DFT results

trigonal V2TiSiC4 (space group P3m1)
functional: HSE06
remark: without LO-TO splitting
maximum zone-center phonon frequency (no LO-TO splitting): 773 cm-1